[DFT (PBEsol)] Pd1 Rb2 S2 [Immm]: E_f = -0.94 eV atom⁻¹
[MACE-MPA-0 (machine-learned potential)] C1 Hf1 N3 Zr3 [P4mm]: E_f = -1.59 eV atom⁻¹
[rVV10] Al2 Ni1 Pt1 [I-4m2]: E_f = -0.74 eV atom⁻¹
[OFR2] VFeBi [P63/mmc] (remark: doubtful): E_f = 0.49 eV atom⁻¹
[optB86b-vdW] Br4 I2 Na2 Te1 [C2/m] (remark: doubtful: it includes the strain energy of another functional's geometry): E_f = -1.09 eV atom⁻¹
[DFT (PBEsol)] Cu4 Pt1 Sr1 [P-6m2]: E_f = -0.22 eV atom⁻¹
[LAK] Al2 Ca1 La1 Si2 [P-3m1]: E_f = -0.51 eV atom⁻¹
[hybrid DFT (HSE06)] CuInSn [F-43m] (remark: doubtful: it includes the strain energy of another functional's geometry): E_f = -0.02 eV atom⁻¹
[DFT (PBEsol)] La2AgAu [Amm2]: E_f = -0.51 eV atom⁻¹
[PET-MAD-S 1.6 (machine-learned potential)] Ca1 Cu2 S4 Si1 [I-42m]: E_f = -1.04 eV atom⁻¹
[DFT (PBEsol)] Au9InSb2 [P-3m1]: E_f = 0.00 eV atom⁻¹
[DFT (PBEsol)] ordered KNa0.5Li0.5S [P-4m2]: E_f = -1.15 eV atom⁻¹
[hybrid DFT (HSE06)] Ca1 Cu2 P1 Si1 [I4mm]: E_f = -0.56 eV atom⁻¹
[mBEEF] Be2 Cd1 Pb1 Se4 [I-4]: E_f = -0.62 eV atom⁻¹
[r2SCAN+D3(BJ)-ATM+SOC] Ga2 In2 Lu1 N5 [Imm2] (remark: doubtful: it includes the strain energy of another functional's geometry): E_f = -0.61 eV atom⁻¹
[hybrid DFT (HSE06)] Al2 La6 N1 O1 [Fm-3m] (remark: doubtful: it includes the strain energy of another functional's geometry): E_f = -1.17 eV atom⁻¹
[DFT (PBEsol)] Au1 Ca2 N1 [R3m]: E_f = -0.80 eV atom⁻¹
[vdW-DF-cx] Cu1 Hg1 Te3 Tl1 [Cm]: E_f = -0.03 eV atom⁻¹
[PET-MAD-S 1.6 (machine-learned potential)] MgZrF6 [Fm-3m]: E_f = -3.99 eV atom⁻¹
[DFT (r2SCAN)] Ga1 N1 Sr1 Zn1 [P4/nmm]: E_f = -0.53 eV atom⁻¹
[AM05] AuPd4In [P3m1]: E_f = -0.08 eV atom⁻¹
[DFT (r2SCAN)] O5 S1 Sc2 Sr3 [P4/mmm]: E_f = -3.27 eV atom⁻¹
[DFT-LDA] Ga1 Si1 Ta6 [Pm-3]: E_f = -0.20 eV atom⁻¹
[DFT (PBEsol)] Ca1 Ge1 Ni1 [P4/nmm]: E_f = -0.58 eV atom⁻¹